{"compound": "ordered GeS0.5Se0.5", "space_group": "R-3m, No. 166", "method": "GGA-PBEsol", "volume [Å³ per atom]": 20}